According to rev-vdW-DF2//r2SCAN+rVV10, bis(cyclopentadienyl)dihydridomolybdenum adsorbed on a full inhibitor layer of aniline (bound by aniline → C6H6N* + ½ H2; 2.6 per nm²), less one molecule per cell, on clean Mo(110) surface (surface cell area 1.54 nm²) (remark: not checked against measurements) has a molecular adsorption energy (negative if bound) of -1.93 eV.
At the RPBE//rev-vdW-DF2 level, the formation of TiBr3* and an adsorbed bromine atom from TiBr4* on silicon-terminated C49-type TiSi2(021) (Miller indices for a < c < b) (remark: this method puts whole depositions too far uphill; the surface itself rearranges) shows a reaction energy (each species adsorbed separately) of -0.56 eV.
According to transition-state theory on rev-vdW-DF2//r2SCAN+rVV10, the reaction [C2H3O2]* + Ru(tmm)(CO)3 → [C2H3O2]Ru(tmm)(CO)2* + CO (Ru(tmm)(CO)3 = tricarbonyl(trimethylenemethane)ruthenium) at a full inhibitor layer of acetic acid (bound by AcOH + OH* → C2H3O2* + H2O; 6.7 per nm²) on amorphous HfO2 with 6.7 OH per nm² (1.19 nm² cell, gas at 10 Pa) (remark: not checked against measurements; one patch of a glass that a learned potential made; with estimated vibrations) has a Arrhenius activation energy of desorption of the gaseous product (250 °C) of 0.17 eV and a log10 of the rate constant of desorption of the gaseous product in s⁻¹ (250 °C) of 12.2.
At the r2SCAN molecular dynamics level, one impact of a neutral 5 eV Cl atom on clean Cu(111) surface (0° off normal, aimed 0.1 Å from the uppermost Cu, initial line of flight 0.10 Å from top Cu and 1.36 Å from Cu at depth 2.1 Å, T_sub = 0 K, depth w.r.t. the uppermost host atom (+ below, − above)) (remark: the total energy wasn't well conserved; one trajectory, not a mean) shows a gain in potential energy (at 1.3 fs) of -1.69 eV, a gain in potential energy (at 11.5 fs) of -2.65 eV, a gain in potential energy (at 21.1 fs) of -2.90 eV, a gain in potential energy (at 30.8 fs) of 2.65 eV, a gain in potential energy (at 41.4 fs) of -2.24 eV and a gain in potential energy (at 67.6 fs) of 0.45 eV.
According to HSE06+rVV10 on r2SCAN+rVV10 geometries, one Zn atom on freestanding single-layer h-BN with an isolated B monovacancy (adsorption site, 71-atom periodic sheet) has a highest filled level relative to the vacuum (on the atom's side) of -6.13 eV and a lowest empty level relative to the vacuum (on the atom's side) of -5.25 eV.
At the HISS level, a substitutional chromium dopant (Cr(Ge)) in diamond-cubic Ge in Fd-3m, No. 227 (total magnetization (μB): 3 for q = -1, 4 for q = -2) (remark: this level is far from its measurements; such values missed their lab check) shows a vertical emission energy if radiative (electron capture at charge -1) of 0.14 eV, a vertical photoionization energy (electron release from charge -2) of 0.35 eV, a vertical emission energy if radiative (hole capture at charge -2) of 0.71 eV and a vertical photoionization energy (hole release from charge -1) of 0.93 eV.
According to HSE06, Al_In-H complex near the a-HfO2/a-In2O3 interface (6.7 angstroms inside the In2O3 (amorphous) from interface 1) (remark: one site in one model; shallow levels aren't counted) has a stable charge across the gap of amorphous In2O3 of 1 e.
According to PBEsol (partly with r2SCAN force constants) + T-matrix and Boltzmann transport, boron on the carbon site (B(C)) in 4H-SiC in P6_3mc, No. 186 (4H phase, carbon k position, q = -1, 1×10²⁶ defects/m³, orientation-averaged, no scattering by free electrons or holes) (remark: the same calculation in r2SCAN missed its lab check on dopants that give free carriers; the change in the bonds probably reaches beyond the atoms calculated) has a lattice thermal conductivity at 300 K (with only the defect's mass change) of 425 W/(m K).
According to r2SCAN, an O atom (bonded to 1 In, 1 Ga and 1 Zn; 1.73 Å from the defect) at an O vacancy holding two H (charge +2; as one H on metal and a hydroxyl; the missing O was bonded to 2 In, 1 Ga and 1 Zn; nearest metals In at 2.0 Å, Zn at 2.1 Å, Ga at 2.3 Å, In at 2.8 Å and Zn at 3.2 Å) in a-InGaZnO4 (remark: such values missed their lab check; a learned potential made the glass; the sign means little, as η is near 1) has a quadrupole coupling C_Q of ¹⁷O of 3.97 MHz and a field-gradient asymmetry η of 0.97.
According to optB88-vdW//rev-vdW-DF2, SiHN(C(CH3)(NCH(CH3)2))(CH(CH3)2) adsorbed on Ni-terminated δ-Ni2Si(100) (axes b < a < c) (remark: the same calculation in rev-vdW-DF2 missed its lab check) has a formation energy (against CH4(g), NH3(g), SiH4(g) and H2(g)) of 4.01 eV.
According to r2SCAN+rVV10, the reaction Si-H + H2O → Si-OH + H2 of one molecule with one Si-H bond in Si36N22C28H54 model of a-SiCN:H at 39 at% H (at one 1.49 Å bond picked as typical, with the attacked Si bonded to 1 H and 3 C, and the leaving H to 1 Si, before the molecule comes) (remark: the glass is a bond-switching model) has a Bader charge of the attacked Si of 2.74 e and a Bader charge of the leaving H of -0.67 e.
At the ωB97M-V/SMD//B3LYP-D4 with 12 explicit outer waters plus a DLPNO-CCSD(T) correction found without them level, C3H4N2 binding to [Ru(H2O)6]²⁺ in water (giving [Ru(C3H4N2)(H2O)5]²⁺ + H2O) (ligand, in any protonation state: pyrazole) (remark: the same calculation in ωB97M-V/SMD missed its lab check; the method's mean absolute error on like measurements is 2.3 log units; a structure keeps a stray imaginary mode) shows a log10 of the binding constant at 25 °C of 9.7.
According to r2SCAN+rVV10, Si substituting for Ni at the coincidence interface of Pnma NiSi(010) with two sheets of graphene (one antisite atom per 1.13 nm², matched at 4:21 surface cells, rotated by 12.6°, graphene strained by 2.4% and 1%) (remark: the same calculation in r2SCAN missed its lab check; an idealized interface, with no sites tried inside the graphene) has a Rice-Wang change in the work of separation per antisite atom (negative if embrittling) (antisite atom on the NiSi fracture surface) of -0.16 eV and a change in the work of separation per area (antisite atom on the NiSi fracture surface) of -0.02 J/m².
At the r2SCAN+rVV10 level, the etch step (*O)3Si(CH3) + H2O(g) → (*O)3Si(OH) + CH4(g) (H2O replacing CH3) on α-cristobalite SiO2(101) with 4.9 Si-CH3 per nm² (cell area 1.63 nm²) shows a zero-point correction to the activation barrier (from the adsorbed state) of -0.10 eV, a zero-point correction to the transition-state energy (relative to the separated reactants) of -0.01 eV, a zero-point correction to the adsorption energy before reaction of 0.09 eV and a zero-point correction to the reaction energy (from the separated reactants to the separated products) of 0.02 eV.
According to r2SCAN+rVV10, a 2-atom nickel nucleus on the clean AlN(10-10) surface (lowest-energy structure lying parallel to the surface) has a shortest Ni-Ni distance within the cluster of 2.27 Å, a shortest distance to a surface N atom of 1.91 Å, a net Bader charge on the cluster of -0.25 e, a net Hirshfeld spin moment on the cluster of 2.0 μB and an adhesion energy against the free cluster frozen in this shape (positive if bound) of 4.93 eV.
At the transition-state theory on PBEsol with r2SCAN+rVV10's prefactor level, a single Pt adatom on a pseudomorphic monolayer Pt film on Ir(111) (remark: not checked against measurements; the added element's arrangement is assumed) shows a rate per path of hopping in the easiest direction (25 °C) of 7.2e+07 s⁻¹, a rate per path of hopping in the easiest direction (100 °C) of 5.4e+08 s⁻¹, a rate per path of hopping in the easiest direction (250 °C) of 5.5e+09 s⁻¹ and a rate per path of hopping in the easiest direction (400 °C) of 2e+10 s⁻¹.
At the r2SCAN+rVV10 level, a loss peak (mostly the O-H stretch of OH bonded to two Al) in the infrared difference spectrum (after less before, reacting groups only, field normal to the surface, 20 cm-1 line width) of the step O-H* + SiH2Cl2 → O-SiH2Cl* + HCl on hydroxylated α-Al2O3(0001) (15.3 bridging OH/nm²) (1.4 nm² surface cell) (remark: not checked against measurements; the product may have lower forms) shows an infrared intensity lost (per cell, as that of one line of the same height) of 25 km/mol.
According to HSE06 on r2SCAN+rVV10 geometries, monoclinic (P21/c) Hf0.5Zr0.5O2 with La on 12.5% of the cation sites, Ti on 6.25% of the cation sites and compensating vacancies on 3.12% of the O sites (stress-free, one quasi-random Hf13Zr13La4Ti2O62 cell) (remark: not checked against measurements) has a calculated band gap (counting any defect levels) of 4.6 eV.
According to r2SCAN+rVV10//rev-vdW-DF2, SiHCl3 adsorbed on the Si-terminated Mo3Si(110) surface (remark: the same calculation in rev-vdW-DF2 missed its lab check) has an adsorption energy (negative if bound) of -0.52 eV and a formation energy (against HCl(g), SiH4(g) and H2(g)) of -3.05 eV.
At the r2SCAN level, Cd on Ti's site in rock-salt TiN in Fm-3m (remark: not checked against measurements) shows an isotropic principal value of the elastic dipole (positive if it expands the crystal) of 12.8 eV.
At the transition-state theory on PBE0-D3(BJ) level, the gas-phase reaction SnEt4 + NH3 → SnEt3(NH2) + C2H6 (remark: not checked against measurements; the barrier from the reactants' complex may be much higher) shows a log10 of the rate per molecule in s⁻¹ under 100 Pa of the co-reactant (200 °C) of -15.0, a log10 of the rate per molecule in s⁻¹ under 100 Pa of the co-reactant (300 °C) of -11.9 and a log10 of the rate per molecule in s⁻¹ under 100 Pa of the co-reactant (400 °C) of -9.6.
According to HSE06 ΔSCF on r2SCAN geometries, a vacancy of N next to interstitial H in Si2N2O in Cmc21 (charge -2, atom: N with 3 Si at 1.68 to 1.93 Å, 2.5 Å from the defect) (remark: such values missed their lab check) has a core-level N 1s binding-energy shift (relative to the perfect crystal) of -2.49 eV.
According to RPBE//r2SCAN+rVV10, the ligand transfer O* + CCl4 → O-CCl3* + Cl*, which hands Cl to a top Mg atom (originally bonded to 5 O) on clean MgO(100) slab (1.41 nm² supercell) (remark: not checked against measurements; a lower path may exist; a structure isn't fully relaxed; its electronic state is in doubt; the ligand ends on another atom; the saddle may be that of another motion) has an activation barrier (from the adsorbed state) of 1.54 eV, a transition-state energy (relative to the separated reactants) of 1.82 eV, a reverse barrier of 2.18 eV and an overall barrier (largest rise from any state to a later one) of 1.82 eV.
According to HSE06 on r2SCAN+rVV10 geometries, Ca/O co-substituted wurtzite Al0.67Sc0.33N (8.33% of cation sites Ca, 8.33% of anion sites O) (cell relaxed to zero stress, single Al28Sc16Ca4N44O4 SQS, lowest-energy polarization inversion path found with no imposed uniformity, 48 f.u.) (remark: not checked against measurements) has a switching barrier of 61.1 meV per formula unit.